Calculated properties

formula	symmetry	functional	calculated lowest direct bandgap [eV]
cubic ordered Cs$_{0.5}$K$_{0.5}$I	No. 227	HSE06	4.94